First-principles data

Formula  System  Theory  Remark  Valence band maximum below the vacuum level [eV]
Bi1 Sb3 Se2 Te4  2D sheet, +0.8% in-plane uniaxial strain perpendicular to the shortest lattice vector  HSE06  -  5.3
ordered WS0.5Se1.5  2D sheet  SCAN  doubtful  5.3